Simulation summary

With DFT (PBEsol), we obtain for the band of the torsion of OH bonded to Si (one mode per cell) at the reacting site after the step O-H* + HfCl4 → O-HfCl3* + HCl on α-cristobalite SiO2(101) surface with 4.9 single silanol groups per nm² (cell area 1.6 nm²) (remark: not checked against measurements; the product may have lower forms) an IR band intensity per simulation cell (electric field along the surface normal) of 4.5 km/mol.
With PBE0-D3(BJ)//ωB97X-D3(BJ), we obtain for the gas-phase abstraction pathway from MoO2F2 + SiH3 to MoO2F + SiH3F (remark: the same calculation in ωB97M-V missed its lab check on transition metals' reaction enthalpies) an enthalpy of reaction at 298 K of -65.9 kJ/mol.
With rev-vdW-DF2, we obtain for an ordered monolayer of the alkyne C8H6 (R-C≡CH → RCC* + ½ H2, R = phenyl) on bare Mo(110) surface (packing density 4.77 molecules/nm², 2 per supercell) (remark: not checked against measurements) an energy of reaction per attached molecule starting from the unfunctionalised substrate and the gas (negative if downhill) of -3.65 eV, a SAM formation energy per area vs the unfunctionalized surface and gas-phase precursor (favorable when negative) of -17.4 eV/nm² and a work function of the surface without the monolayer of 4.82 eV.
Calculations on Co_Ga in InGaZnO4 (P2/m) (Ga and Zn ordered in rows, charge 0, spin 2, about Cs symmetry, nucleus: O with 1 Ga at 1.88 Å, 2 Zn at 1.97 Å and 1 Co at 2.16 Å, 2.16 Å from the atom with the most spin) with r2SCAN on HSE06 geometries yield an atomic spin population (Voronoi partitioning) of 0.077 electrons.
Calculations on Al(CH3)F2/NiAl(110) with mixed Al/Ni termination with rev-vdW-DF2 (remark: this method missed its lab check) yield an adsorption energy (negative values indicate binding) of -1.74 eV and a formation energy referenced to solid Al and gas-phase CH4, HF and H2 of -3.79 eV.
Calculations on an adsorbed silver cluster of 3 atoms on clean TaC(100) (most stable isomer not lying flat on the surface) with r2SCAN+rVV10 yield a shortest intracluster Ag–Ag distance of 2.63 Å, a nearest-neighbor distance to a surface C atom of 2.16 Å, a net atomic charge summed over the cluster, Bader method of -0.05 e, a Σm_Hirshfeld over the cluster atoms (spin only) of 0.0 Bohr magnetons and an adhesion energy of the cluster to the support, without cluster relaxation energy (positive = attractive) of 3.50 eV.
With DFT (PBEsol), we obtain for wurtzite GaN with Gd on 8.33% of the cation sites (stress-free, one quasi-random Ga44Gd4N48 cell, uniform polarization reversal through the layered hexagonal structure) a ferroelectric polarization Ps along c, half of the total reversal 2P_s of 126.9 μC/cm2.
With hybrid DFT (HSE06), we obtain for a nearest-neighbor V_O–V_Zn pair in wurtzite ZnO (charge +1, spin 1/2, about C1 symmetry, nucleus: O with 4 Zn at 1.96 to 1.98 Å, 3.02 Å from the atom with the most spin) an isotropic part of the ¹⁷O hyperfine tensor of -3.79 MHz, a ¹⁷O anisotropic HFCC A_aniso (A∥ = A_iso + 2A_aniso) of -5.31 MHz, an e²qQ/h for ¹⁷O of -0.50 MHz, a nuclear quadrupole coupling asymmetry η of 0.47, an atomic spin population (Voronoi partitioning) of 0.028 electrons and a s contribution to the site's PAW-sphere spin magnetisation of 0.001 electrons.
With DFT (r2SCAN), we obtain for Cl at the Cu(111)/Ta-terminated rock-salt TaN(111) coincidence interface (0.72 nm² of interface per solute atom, surface cell ratio 13:9, relative rotation 13.9°, residual TaN strain -2.3% / -2.3%) (remark: not checked against measurements; an idealized interface, with no sites tried inside the TaN; the partner has distorted; the conductor would break within itself first) a solute free-surface segregation energy, TaN fracture surface vs bulk Cu substitutional site (negative if favourable) of -5.52 eV.
Calculations on the hcp Ru(0001) / D513 Ni2Al3(11-20) junction (bottom-up sequence, lattice matching 11:2 (surface cells), largest strain 2.3%, in-plane rotation of close-packed rows 2° per successive crystal) with DFT (PBEsol) (remark: the same calculation in r2SCAN missed its lab check; an idealized interface) yield a Ru/Ni2Al3 work of adhesion, Ru lower and Ni2Al3 upper of 4.19 J m-2.
With ωB97X-D3(BJ), we obtain for the reactant complex of the gas-phase ligand exchange MoF6 + AlH(CH3)2 → MoHF5 + Al(CH3)2F (singlet) a r(Al–F) for the bond made in the reaction of 2.21 Å and an Al–F Mayer BO (bond made in the reaction) of 0.13.
Calculations on an O atom (bonded to 1 In and 3 Ga; 2.47 Å from the defect) at an O vacancy (charge 0; the missing O was bonded to 1 In and 3 Ga; nearest metals In at 1.8 Å, Ga at 1.9 Å, Ga at 2.3 Å, Ga at 2.3 Å and Ga at 3.2 Å) in non-crystalline In-Ga oxide of metal composition In:Ga = 1:2 with DFT (r2SCAN) (remark: such values missed their lab check; a learned potential made the glass) yield a ¹⁷O QCC (C_Q) of 2.77 MHz and an asymmetry parameter of the nuclear quadrupole interaction of 0.37.
Calculations on Al_i in amorphous Ru80P20 (atom relaxed after insertion at the largest voids, unweighted mean over sites) with RPBE on r2SCAN geometries (remark: the same calculation in r2SCAN missed its lab check; a learned potential made the glass; other atoms move most in some hops; single hops understate the barrier to diffusion) yield an activation energy of the lowest-barrier elementary jump of 1.11 eV.
With B2GP-PLYP-D3(BJ)//ωB97X-D3(BJ), we obtain for electron-impact cracking of SnH3F gas to SnH3⁺ + F + 2e⁻ (remark: not checked against measurements) a thermochemical threshold at 0 K of 12.56 eV.
Calculations on the etch step *Hf + *NH2 + HF(g) + H2O(g) → *Hf-F + H2O(g) + NH3(g) (HF turning NH2 into NH3, with H2O as the proton's relay) on aminated monoclinic HfO2(001), with 3.8 bridging NH2 and 3.8 bridging OH per nm² (1.06 nm² cell) with r2SCAN+rVV10 (remark: the surface is metastable, as it has a lower form) yield a r(Hf-F) at the TS, bond formed of 2.25 Å, a r(O-H) at the TS, bond formed of 1.21 Å, a r(N-H) at the TS, bond formed of 1.55 Å, a fluorine-hydrogen distance in the transition-state geometry, for the bond that breaks of 1.13 Å, an oxygen-hydrogen distance in the transition-state geometry, for the bond that breaks of 1.07 Å and a N-Hf interatomic distance at the saddle point, shorter of two bonds the reaction breaks of 2.29 Å.
With ωB97M-V/C-PCM//B3LYP-D4, we obtain for the aqueous reaction H3PO4 + Zr(OH)3(OSi(OH)3) → Zr(OH)3(OP(O)(OH)2) + Si(OH)4 (undissociated molecules at 1 mol/L in pure water, no explicit solvent) (remark: checked against only a few measurements) a reaction Gibbs energy ΔrG at 25 °C of 2.7 kJ/mol.
With r2SCAN-D4//ωB97X-D3(BJ), we obtain for a gas-phase ZrF4 + SiH2 → Zr(SiH2F)F3 insertion intermediate (singlet state, after bond formation but before bond cleavage) (remark: not checked against measurements) an enthalpy change from the free reactants at 298 K of -125.7 kJ/mol.
Calculations on Ru on Al's site in B2 RuAl (Pm-3m) with DFT (PBEsol) (remark: not checked against measurements) yield a one third of the trace of the isotropic elastic dipole tensor, Tr(P)/3 (positive if the defect expands the lattice) of 2.6 eV.
With LC-ωPBE-D3(BJ)/SMD//B3LYP-D4, we obtain for the oxidation of the Si-Ge bond in the SiGe cluster model Si(GeH3)2F-GeH3 by aqueous peracetic acid (stepwise oxidative pathway, 1 M etchant, 3 added explicit waters) (remark: this method missed its lab check; ωB97M-V's barriers for Ge and SiGe are far above those from measured etch rates) a Gibbs free energy of activation ΔG‡ at 25 °C for the greatest climb from the reactants or any previously reached minimum of 99.0 kJ/mol and a base-10 logarithm of the per-bond Eyring rate in s⁻¹ at 25 °C and an etchant concentration of 1 mol L⁻¹ of -4.6.
With r2SCAN+rVV10, we obtain for ZrO2 (polar orthorhombic, No. 29) doped with Y and V on 3.12% and 3.12% of the cation sites respectively (fully relaxed (zero stress), one Zr30YVO64 SQS realization, single ferroelectric domain, Voigt axes 1 ∥ long lattice vector and 3 ∥ P counted from fluorite) (remark: not checked against measurements) an e33 of -1.81 C/m², an e31 of -2.20 C/m², an e32 of -2.10 C/m², an e15 of -0.38 C/m² and an e24 of 0.74 C/m².
With r2SCAN+rVV10, we obtain for the band of the bend of NH bonded to C and two Cu (the 2nd highest in wavenumber of 4 such; one mode per cell) at the reacting site after the step aniline → NHPh* + H* (aniline dissociates at a bond to H) on bare Cu(111) (0.9 nm² cell) (remark: not checked against measurements; the product may have lower forms) an IR band intensity per simulation cell (electric field along the surface normal) of 2.4 km/mol.
Calculations on antipolar orthorhombic (Pbca) ZrO2 with La on 6.25% of the cation sites, Gd on 6.25% of the cation sites and compensating vacancies on 3.12% of the O sites (stress-free, one quasi-random Zr28La2Gd2O62 cell) with r2SCAN+rVV10 yield a V per cation of 34.92 Å^3.
Calculations on the elementary step CCHCHC* → CHCHC* + C* on Al-terminated θ-phase CuAl2(001) with optB88-vdW//rev-vdW-DF2 (remark: the same calculation in rev-vdW-DF2 missed its lab check) yield an Ea from the adsorbed reactant of 1.17 eV.
With binary-encounter-Bethe (BEB) theory on Hartree-Fock orbitals with an ωB97M-V threshold, we obtain for gaseous OSiMe3 (name: trimethylsiloxyl radical) (remark: not checked against measurements) an electron-impact total ionization cross section (TICS) at 12 eV of 0.120 Å², an electron-impact total ionization cross section (TICS) at 15 eV of 0.815 Å², an electron-impact total ionization cross section (TICS) at 20 eV of 3.62 Å², an electron-impact total ionization cross section (TICS) at 30 eV of 7.89 Å², an electron-impact total ionization cross section (TICS) at 50 eV of 11.6 Å² and an electron-impact total ionization cross section (TICS) at 70 eV of 12.5 Å².